Simulation summary

crystal	space group	system	functional	remark	result
cubic Li$_2$S(110) slab	-	16.0 Å thick	WC	-	IP 5.36 eV
Mn5Fe7Pd2Ni2	Pm	-	DFT (r2SCAN)	-	N(E) within ~0.4 eV of E$_F$ 0.760 states/eV per atom; degree of spin polarisation around E$_F$ -49.76 %; largest on-site spin moment 3.471 μB
Mo5Ag	C2/m	neutral Ag-on-Mo antisite (site 3 of 3), 36-atom cell, Ag-rich	DFT-LDA	doubtful: it includes the strain energy of another functional's geometry	E$_f$ 1.01 eV
CaMg$_2$Cu$_4$(100) slab	I4/mmm	6.6 Å thick	DFT-LDA	-	vacuum work function 4.36 eV
SrZrPdTe$_3$(010) slab	P2$_1$/m	8.2 Å thick	DFT-LDA	-	CBM depth below vacuum 4.04 eV
CaBi$_2$ZrO$_6$	R3	neutral Bi-site vacancy ($\mathrm{V_{Bi}}$) (site 1 of 2), relative to the pure elements, supercell of 30 atoms	r²SCAN+rVV10	-	E$_f$ 5.21 eV
PtPd$_2$Al	I4/mcm	Ag dopant on a Pt site ($\mathrm{Ag_{Pt}}$), 1 out of 8	DFT (r2SCAN)	-	N(E) within ~0.4 eV of E$_F$ 0.515 states/eV per atom
Pt$_5$Pd$_3$	R$\bar{3}$m	neutral Pt-site vacancy ($\mathrm{V_{Pt}}$) (site 1 of 3), 32-atom cell, Pd-rich growth conditions	DFT (PBEsol)	-	E$_f$ 1.36 eV
SeS	P2$_1$2$_1$2$_1$	Br dopant on a S site ($\mathrm{Br_{S}}$) (site 2 of 2), 1 out of 16	DFT-LDA	doubtful: it includes the strain energy of another functional's geometry	substitution energy E$_{sub}$ 0.39 eV
Pb$_8$Cd$_2$Te$_3$SSe$_6$	Pm	-	PET-OMat-S (machine-learned potential)	-	maximum zone-centre phonon frequency ω$_{max}$ of the modelled cell 193.8 cm⁻¹; alloy formation enthalpy from the R3m parent compounds Pb$_4$CdS$_2$Se$_3$ and Pb$_4$CdTe$_2$Se$_3$ 4.052 meV per atom
Fe7Co5Ni2	P4/mmm	Pt substituting for Fe (site 4 of 4), 7.14% Pt	DFT-LDA	-	N(E) within ~0.4 eV of E$_F$ 1.144 states/eV per atom; degree of spin polarisation around E$_F$ -68.38 %; total magnetization of the cell 55.42 μB; largest on-site spin moment 2.908 μB
Rb$_2$TcCl$_2$I$_4$(110) slab	C2/m	12.2 Å thick	DFT (r2SCAN)	-	calculated bandgap 0.00 eV